Relaxed structures from a DFT study of the reaction Sn-O-H* + TiCl4 → Sn-O-TiCl3* + HCl (next cycle's ligand exchange; following O-H* + SnCl4 → O-SnCl3* + HCl and then O-SnCl3* + H2O → O-SnCl2(OH)* + HCl and then O-SnCl2(OH)* + H2O → O-SnCl(OH)2* + HCl and then O-SnCl(OH)2* + H2O → O-Sn(OH)3* + HCl; the grafted Sn is bonded to one O and one OH of the surface) on α-cristobalite SiO2(101) with 4.9 single silanols per nm²

They can include metastable forms, forms that only their symmetry keeps from distorting, and reference structures, such as a clean host or a free molecule. Many lattices were held, and may come from another functional. Learned potentials proposed many of the starting structures, and made any amorphous part.

A slab (3 Cl, 17 H, 67 O, 32 Si, 1 Sn and 1 Ti atoms), relaxed in r2SCAN+rVV10 with the first 40 atoms held:
121
Lattice="12.8567 0 0 -2.0524 12.6918 0 0 0 27.5" pbc="T T F"
H 7.08 2.814 6
H 3.353 5.987 6
H -0.375 9.16 6
H 8.755 12.333 6
H 1.73 0.184 6.474
H 10.859 3.357 6.474
H 7.132 6.53 6.474
H 3.405 9.703 6.474
O 5.86 1.102 7.332
O 2.133 4.275 7.332
O 11.262 7.448 7.332
O 7.535 10.621 7.332
Si 6.589 2.542 7.355
Si 2.862 5.715 7.355
Si -0.866 8.888 7.355
Si 8.264 12.061 7.355
Si 2.254 0.294 7.843
O 9.266 0.518 7.774
Si 11.383 3.467 7.843
O 5.539 3.691 7.774
Si 7.656 6.64 7.843
O 1.812 6.864 7.774
Si 3.929 9.813 7.843
O 10.942 10.037 7.774
O 0 2.816 7.898
O 9.129 5.989 7.898
O 5.402 9.162 7.898
O 1.675 12.335 7.898
Si 5.232 0.017 8.345
O 2.383 1.84 8.29
Si 1.505 3.19 8.345
O 11.512 5.013 8.29
Si 10.634 6.363 8.345
O 7.785 8.186 8.29
Si 6.907 9.536 8.345
O 4.058 11.358 8.29
O 7.806 2.577 8.414
O 4.078 5.75 8.414
O 0.351 8.923 8.414
O 9.48 12.096 8.414
Si 1.646 8.064 8.849
Si 9.103 1.719 8.851
O 10.409 2.669 8.869
Si 5.379 4.896 8.856
O 6.684 5.847 8.864
O 2.955 9.015 8.869
Si 10.779 11.239 8.851
O -0.773 12.192 8.866
O 5.253 0.658 9.83
O 1.55 3.801 9.837
O 10.654 6.998 9.828
O 6.975 10.156 9.832
O 8.874 1.141 10.347
O 1.407 7.478 10.334
O 10.567 10.665 10.343
O 5.193 4.365 10.37
O 0.084 2.128 11.239
O 5.574 8.403 11.198
O 1.783 11.618 11.175
Si 4.582 0.36 11.266
Si 0.9 3.529 11.287
O 9.304 5.26 11.254
Si 10.033 6.709 11.288
Si 6.342 9.824 11.271
O -0.117 4.736 11.623
O 5.274 11.004 11.603
O 3.586 1.547 11.686
O 8.982 7.876 11.666
Si 9.406 1.296 11.868
Si 5.684 4.53 11.907
Si 1.934 7.643 11.852
Si 11.085 10.841 11.868
O 10.875 0.662 12.021
O 3.413 7.014 11.99
O -0.299 10.202 12.023
O 7.168 3.924 12.096
O 9.501 2.84 12.321
Si 4.924 7.451 12.343
O 2.078 9.202 12.261
Si 1.238 10.585 12.311
O -1.646 12.399 12.282
O 5.773 0.324 12.382
Si 12.408 1.074 12.35
O 2.052 3.52 12.421
Si 8.716 4.254 12.388
O 5.768 6.074 12.394
O 11.215 6.745 12.388
O 7.47 9.857 12.423
Si 5.054 12.175 12.671
O 8.374 0.46 12.823
Si 3.386 2.698 12.827
O 4.667 3.691 12.832
Si -0.345 5.86 12.767
O 0.942 6.843 12.843
Si 8.817 9.023 12.81
O 10.056 10.056 12.825
O 5.05 8.326 13.71
O 1.454 11.306 13.733
O 12.555 1.805 13.796
O 8.886 4.944 13.852
O 4.707 11.406 14.129
H 9.789 5.004 14.197
O -0.697 5.146 14.186
H 5.108 10.519 14.214
O 3.139 2.082 14.292
H -0.324 4.269 14.34
O 8.699 8.379 14.284
H 8.39 7.47 14.355
H 4.36 8.374 14.391
H 0.143 1.306 14.492
H 3.864 1.647 14.773
Sn 2.667 11.323 15.245
Cl -0.289 8.649 15.42
H 6.026 0.738 15.533
O 5.099 0.507 15.66
O 3.505 9.586 15.662
Cl -1.824 11.912 15.792
H 2.947 9.125 16.303
O 1.222 11.134 16.635
Ti -0.377 10.47 16.654
Cl -0.902 9.97 18.725

A slab (3 Cl, 17 H, 67 O, 32 Si, 1 Sn and 1 Ti atoms), relaxed in r2SCAN+rVV10 with the first 40 atoms held:
121
Lattice="12.8567 0 0 -2.0524 12.6918 0 0 0 27.5" pbc="T T F"
H 7.08 2.814 6
H 3.353 5.987 6
H -0.375 9.16 6
H 8.755 12.333 6
H 1.73 0.184 6.474
H 10.859 3.357 6.474
H 7.132 6.53 6.474
H 3.405 9.703 6.474
O 5.86 1.102 7.332
O 2.133 4.275 7.332
O 11.262 7.448 7.332
O 7.535 10.621 7.332
Si 6.589 2.542 7.355
Si 2.862 5.715 7.355
Si -0.866 8.888 7.355
Si 8.264 12.061 7.355
Si 2.254 0.294 7.843
O 9.266 0.518 7.774
Si 11.383 3.467 7.843
O 5.539 3.691 7.774
Si 7.656 6.64 7.843
O 1.812 6.864 7.774
Si 3.929 9.813 7.843
O 10.942 10.037 7.774
O 0 2.816 7.898
O 9.129 5.989 7.898
O 5.402 9.162 7.898
O 1.675 12.335 7.898
Si 5.232 0.017 8.345
O 2.383 1.84 8.29
Si 1.505 3.19 8.345
O 11.512 5.013 8.29
Si 10.634 6.363 8.345
O 7.785 8.186 8.29
Si 6.907 9.536 8.345
O 4.058 11.358 8.29
O 7.806 2.577 8.414
O 4.078 5.75 8.414
O 0.351 8.923 8.414
O 9.48 12.096 8.414
Si 9.104 1.72 8.847
Si 1.648 8.064 8.85
O 10.409 2.671 8.868
Si 5.378 4.893 8.854
O 6.681 5.848 8.865
O 2.954 9.018 8.868
Si 10.78 11.239 8.851
O -0.772 12.192 8.866
O 5.258 0.664 9.828
O 1.556 3.815 9.83
O 10.644 6.998 9.83
O 6.95 10.153 9.837
O 8.889 1.13 10.339
O 1.428 7.478 10.338
O 10.574 10.67 10.346
O 5.19 4.324 10.352
O 0.111 2.126 11.218
O 5.553 8.426 11.248
O 1.822 11.612 11.182
Si 4.596 0.368 11.267
Si 0.908 3.536 11.278
O 9.276 5.294 11.275
Si 10.031 6.728 11.298
Si 6.334 9.839 11.289
O -0.119 4.733 11.618
O 5.28 11.027 11.645
O 3.581 1.538 11.689
O 9.001 7.912 11.685
Si 9.444 1.313 11.848
Si 5.704 4.49 11.88
Si 1.956 7.633 11.858
Si -1.745 10.849 11.864
O 10.907 0.664 12.008
O 3.432 7.002 12.012
O -0.273 10.203 12.006
O 7.18 3.862 12.062
Si 12.438 1.078 12.337
O 9.556 2.861 12.269
O 5.814 6.042 12.319
O 2.101 9.194 12.271
Si 1.263 10.578 12.309
O -1.608 12.408 12.276
O 5.789 0.36 12.383
O 2.063 3.535 12.407
Si 8.715 4.243 12.38
O 11.223 6.746 12.389
Si 4.953 7.407 12.368
O 7.48 9.887 12.422
Si 5.08 12.231 12.681
O 8.407 0.503 12.817
Si 3.387 2.701 12.82
O 4.68 3.677 12.825
Si -0.339 5.857 12.766
O 0.95 6.837 12.838
Si 8.831 9.065 12.82
O 10.085 10.079 12.836
O 1.467 11.3 13.734
O -0.283 1.815 13.781
O 5.15 8.105 13.817
O 8.835 4.874 13.868
H 9.724 5.031 14.214
O -0.677 5.14 14.184
O 4.739 11.549 14.181
O 3.11 2.096 14.285
H -0.352 4.238 14.305
O 8.716 8.464 14.314
H 0.262 1.378 14.447
H 4.43 8.473 14.358
H 5.27 10.775 14.429
H 8.054 7.786 14.475
H 3.811 1.635 14.78
Sn 2.67 11.33 15.25
Cl -0.386 8.654 15.331
H 5.923 0.801 15.532
O 3.622 9.63 15.587
O 5.014 0.523 15.697
Cl -1.719 11.977 15.831
H 3.146 9.129 16.262
Ti -0.365 10.42 16.637
O 1.27 11.007 16.648
Cl -0.937 9.868 18.682

A slab (3 Cl, 17 H, 67 O, 32 Si, 1 Sn and 1 Ti atoms), relaxed in r2SCAN+rVV10 with the first 40 atoms held:
121
Lattice="12.8567 0 0 -2.0524 12.6918 0 0 0 27.5" pbc="T T F"
H 7.08 2.814 6
H 3.353 5.987 6
H -0.375 9.16 6
H 8.755 12.333 6
H 1.73 0.184 6.474
H 10.859 3.357 6.474
H 7.132 6.53 6.474
H 3.405 9.703 6.474
O 5.86 1.102 7.332
O 2.133 4.275 7.332
O 11.262 7.448 7.332
O 7.535 10.621 7.332
Si 6.589 2.542 7.355
Si 2.862 5.715 7.355
Si -0.866 8.888 7.355
Si 8.264 12.061 7.355
Si 2.254 0.294 7.843
O 9.266 0.518 7.774
Si 11.383 3.467 7.843
O 5.539 3.691 7.774
Si 7.656 6.64 7.843
O 1.812 6.864 7.774
Si 3.929 9.813 7.843
O 10.942 10.037 7.774
O 0 2.816 7.898
O 9.129 5.989 7.898
O 5.402 9.162 7.898
O 1.675 12.335 7.898
Si 5.232 0.017 8.345
O 2.383 1.84 8.29
Si 1.505 3.19 8.345
O 11.512 5.013 8.29
Si 10.634 6.363 8.345
O 7.785 8.186 8.29
Si 6.907 9.536 8.345
O 4.058 11.358 8.29
O 7.806 2.577 8.414
O 4.078 5.75 8.414
O 0.351 8.923 8.414
O 9.48 12.096 8.414
Si 9.104 1.72 8.847
O 10.409 2.671 8.869
Si 5.379 4.893 8.853
O 6.681 5.849 8.865
Si 1.649 8.064 8.85
O 2.955 9.018 8.868
Si 10.78 11.239 8.851
O -0.772 12.193 8.867
O 5.257 0.666 9.827
O 1.553 3.813 9.831
O 10.644 7.002 9.829
O 6.95 10.154 9.836
O 8.889 1.128 10.337
O 5.193 4.32 10.35
O 1.432 7.48 10.34
O 10.576 10.668 10.346
O 0.108 2.137 11.237
O 1.819 11.62 11.183
Si 4.594 0.375 11.267
Si 0.909 3.545 11.285
O 9.278 5.301 11.279
Si 10.03 6.737 11.298
O 5.548 8.438 11.257
Si 6.333 9.848 11.29
O -0.113 4.747 11.622
O 5.282 11.04 11.642
O 3.581 1.547 11.689
O 8.998 7.921 11.681
Si 9.449 1.316 11.844
Si 5.71 4.491 11.877
Si 1.961 7.64 11.859
Si -1.743 10.848 11.863
O 10.908 0.66 12.003
O 3.436 7.006 12.018
O -0.27 10.204 12.007
O 7.185 3.862 12.061
Si 12.437 1.076 12.344
O 9.565 2.865 12.257
O 5.823 6.045 12.305
O 2.108 9.202 12.268
Si 1.265 10.583 12.309
O -1.607 12.407 12.273
O 5.788 0.368 12.383
O 2.068 3.547 12.41
Si 8.72 4.244 12.379
O 11.224 6.762 12.386
Si 4.959 7.406 12.372
O 7.48 9.898 12.422
Si 5.082 12.243 12.678
O 8.409 0.515 12.817
Si 3.391 2.708 12.823
O 4.685 3.683 12.825
Si -0.338 5.873 12.766
O 0.952 6.851 12.842
Si 8.829 9.071 12.818
O 10.088 10.078 12.838
O 1.468 11.305 13.735
O -0.287 1.798 13.795
O 5.162 8.079 13.832
O 8.841 4.865 13.871
H 9.729 5.03 14.214
O -0.687 5.165 14.187
O 4.743 11.563 14.18
O 3.118 2.105 14.288
H -0.322 4.285 14.341
O 8.706 8.467 14.31
H 4.449 8.483 14.356
H 5.283 10.798 14.436
H 0.204 1.321 14.476
H 8.015 7.818 14.474
H 3.818 1.643 14.782
Sn 2.677 11.339 15.247
Cl -0.374 8.674 15.326
H 5.928 0.811 15.515
O 3.632 9.64 15.577
O 5.024 0.531 15.697
Cl -1.73 11.98 15.891
H 3.155 9.129 16.245
Ti -0.349 10.423 16.655
O 1.281 11.019 16.651
Cl -0.881 9.835 18.7

A slab (3 Cl, 17 H, 67 O, 32 Si, 1 Sn and 1 Ti atoms), relaxed in r2SCAN+rVV10 with the first 40 atoms held:
121
Lattice="12.8567 0 0 -2.0524 12.6918 0 0 0 27.5" pbc="T T F"
H 7.08 2.814 6
H 3.353 5.987 6
H -0.375 9.16 6
H 8.755 12.333 6
H 1.73 0.184 6.474
H 10.859 3.357 6.474
H 7.132 6.53 6.474
H 3.405 9.703 6.474
O 5.86 1.102 7.332
O 2.133 4.275 7.332
O 11.262 7.448 7.332
O 7.535 10.621 7.332
Si 6.589 2.542 7.355
Si 2.862 5.715 7.355
Si -0.866 8.888 7.355
Si 8.264 12.061 7.355
Si 2.254 0.294 7.843
O 9.266 0.518 7.774
Si 11.383 3.467 7.843
O 5.539 3.691 7.774
Si 7.656 6.64 7.843
O 1.812 6.864 7.774
Si 3.929 9.813 7.843
O 10.942 10.037 7.774
O 0 2.816 7.898
O 9.129 5.989 7.898
O 5.402 9.162 7.898
O 1.675 12.335 7.898
Si 5.232 0.017 8.345
O 2.383 1.84 8.29
Si 1.505 3.19 8.345
O 11.512 5.013 8.29
Si 10.634 6.363 8.345
O 7.785 8.186 8.29
Si 6.907 9.536 8.345
O 4.058 11.358 8.29
O 7.806 2.577 8.414
O 4.078 5.75 8.414
O 0.351 8.923 8.414
O 9.48 12.096 8.414
Si 1.647 8.065 8.848
Si 10.779 11.238 8.848
Si 9.104 1.718 8.852
O 10.41 2.67 8.869
Si 5.379 4.896 8.858
O 6.684 5.846 8.865
O 2.955 9.016 8.868
O -0.776 12.196 8.866
O 5.256 0.667 9.825
O 1.527 3.799 9.842
O 10.646 7.002 9.826
O 6.977 10.162 9.827
O 8.894 1.133 10.347
O 1.418 7.478 10.335
O 10.572 10.648 10.332
O 5.189 4.361 10.372
O 5.562 8.429 11.203
O 1.768 11.643 11.17
Si 4.59 0.371 11.264
O 0.092 2.155 11.317
Si 0.894 3.563 11.305
O 9.307 5.275 11.269
Si 10.022 6.73 11.288
Si 6.33 9.852 11.265
O 5.278 11.046 11.577
O 3.589 1.57 11.665
O -0.107 4.776 11.657
O 8.969 7.896 11.661
Si 1.953 7.669 11.848
Si 9.401 1.297 11.875
Si 5.701 4.538 11.903
Si 11.098 10.827 11.852
O 3.423 7.022 11.999
O -0.284 10.198 12.014
O 10.87 0.653 12.069
O 7.177 3.921 12.081
O 2.108 9.231 12.234
O -1.638 12.392 12.25
O 9.518 2.846 12.304
Si 1.25 10.603 12.315
O 5.771 0.34 12.381
Si 12.407 1.054 12.366
O 2.066 3.554 12.423
Si 8.722 4.254 12.393
O 5.785 6.085 12.372
O 11.21 6.784 12.382
Si 4.936 7.462 12.351
O 7.461 9.882 12.415
Si 5.048 12.187 12.687
O 8.369 0.475 12.829
Si 3.409 2.727 12.791
O 4.684 3.705 12.844
Si -0.343 5.926 12.779
O 0.95 6.894 12.849
Si 8.806 9.047 12.803
O 10.057 10.067 12.816
O 5.088 8.295 13.735
O 1.474 11.318 13.731
O -0.232 1.72 13.847
O 8.869 4.92 13.864
O 4.715 11.366 14.1
H 9.763 5.046 14.211
O -0.714 5.259 14.215
H 5.117 10.479 14.162
O 3.246 2.077 14.28
O 8.703 8.427 14.287
H 8.169 7.638 14.42
H 4.381 8.436 14.394
H 2.366 1.732 14.471
H -0.152 4.553 14.546
H 12.198 1.28 14.588
Cl -0.714 8.901 15.235
H 4.593 1.048 15.336
Sn 2.698 11.311 15.255
O 3.529 9.548 15.582
O 5.254 0.433 15.702
H 3.079 9.092 16.313
O 1.239 10.975 16.632
Ti 0.181 9.692 17.079
Cl 1.504 8.11 17.922
Cl -1.346 10.412 18.49
